Calculated properties

Task: estimate the ωB97M-V//ωB97X-D3(BJ) result for the gas-phase dissociative electron attachment e⁻ + Al(C5Me5)Me → Al(C5Me5) + CH3⁻ (remark: not checked against measurements).
Answer: 0 K thermochemical threshold energy 0.96 eV

Task: estimate the CCSD(T)//ωB97X-D3(BJ) result for the gas-phase dissociative electron attachment e⁻ + CF2ClI → CF2I⁻ + Cl (remark: not checked against measurements).
Answer: 0 K thermochemical threshold energy 0.86 eV